* rhodium vanadium oxide RhVO₄ [I4₁md]: r2SCAN meta-GGA density 5.96 g/cc, cohesive energy per atom 5.41 eV atom⁻¹
* BaBe2TiO5 [R3m]: r2SCAN meta-GGA density 4.87 g/cc, cohesive energy per atom 6.28 eV atom⁻¹
* Y-Ni-Al compound YNi₇Al₄ [P4/mmm]: r2SCAN meta-GGA density 6.68 g/cc, formation energy ΔEcp relative to the most competing phases 73 meV/atom, cohesive energy per atom 4.77 eV atom⁻¹, DOS at EF 0.55 per eV per atom
* Ge3 N4 [P6₃/mmc]: HSE06 hybrid DFT calculated direct band gap 2.19 eV
* Cs2TiTeO6 [Fm-3m]: r2SCAN meta-GGA atomic volume 13.6 A^3/atom
* B1 PbS: DFT (PBE) calculated direct band gap 0.49 eV; vs observed: smallest direct gap 0.41 eV (rocksalt, 300 K)
* CsSrCl3 [R-3]: r2SCAN+rVV10 formation energy from the elements -2.65 eV atom⁻¹
* Na4SrSI4 [P4/nmm]: diffusion Monte Carlo on cohesion (with LDA's fixed nodes, against r2SCAN) cohesive energy correction ΔE_coh from diffusion quantum Monte Carlo 0.07 eV atom⁻¹
* Ba-Sr-In-Bi compound BaSr₄In₂Bi [I4/mcm]: r2SCAN+rVV10 site magnetic moment (max.) 0.04 Bohr magnetons, magnetization 0.03 T, unsigned degree of spin polarisation at EF 37 %, lowest energy among non-FM spin configurations, referenced to FM 16 meV per magnetic atom
* chromium boride Cr₄B₉ [R3m]: DFT (PBE) magnetic moment 0.00 Bohr magnetons per atom
* KCr2O4 [C2/m]: DFT (PBE) atomic volume 13.5 A^3/atom
* Fe-Ni-Ir compound Fe₂NiIr [P4/mmm]: r2SCAN with spin-orbit coupling, self-consistent magnetic anisotropy energy density K calculated self-consistently with r²SCAN 6.70 MJ/m³, self-consistent r2SCAN magnetic anisotropy energy per magnetic atom 0.526 meV
* Li-In-Sn compound Li₃InSn₂ [Cmcm]: the learned potential PET-MAD, at its own relaxed structure and not DFT's mean atomic volume of the MLFF-optimized structure 24.27 A^3/atom, formation energy ΔEf with structures relaxed and evaluated by a machine-learned interatomic potential -0.255 eV atom⁻¹, ML-potential decomposition energy (negative if stable, all structures relaxed with the same potential) 119 meV/atom
* rubidium mercury fluoride Rb₂HgF₄ [R3m]: HSE06 hybrid DFT calculated band gap 4.15 eV
* iron vanadium oxide FeVO₄ [Cc]: r2SCAN+U magnetic moment 0.00 Bohr magnetons per atom
* lithium chromium oxide Li₂CrO₂ [Immm]: r2SCAN meta-GGA magnetic moment 0.00 Bohr magnetons per atom